Calculated properties

1. wurtzite AlN (P63mc), Ca on Al's site next to Ga on Al's site, charge 0, spin 1/2, about C1 symmetry, nucleus: Al with 4 N at 1.86 to 1.93 Å, 1.93 Å from the atom with the most spin: DD-PBE0 on HSE06 geometries quadrupole coupling eQVzz/h of ²⁷Al 9.03 MHz, net spin on the atom (in its Voronoi cell) -0.001 electrons